First-principles data

Compound  Symmetry  Case  Method  DOS within ~0.4 eV of E<sub>F</sub> [states/eV per atom]
Hf<sub>3</sub>Te<sub>2</sub>  I4/mmm  rhenium substitutional on hafnium (Re<sub>Hf</sub>) (10-fold site), 1 out of 15  MS0  0.438